Calculations on antimony incorporated on the tungsten sublattice in hexagonal ordered W₀.₅Mo₀.₅SSe [P6̄m2] (on 1 of 4 sublattice sites) with PBE+D3(BJ) (remark: doubtful) yield a net spin magnetization integrated over the cell of 0.163 μ_B and a highest spin magnetic moment among all atomic sites of 0.025 μ_B.